Calculated properties

rhombohedral tin disulfide (space group R-3m), substitutional germanium on the tin site (site 1 of 2), 1 in 12 | SCAN+rVV10 (remark: doubtful: it includes the strain energy of another functional's geometry) | substitutional energy 0.85 eV
Sr2CaBN3 (space group P4/mmm), (110) surface, 13.0 Å film | PET-OMat-S (machine-learned potential) | surface energy per unit area 0.45 J m⁻²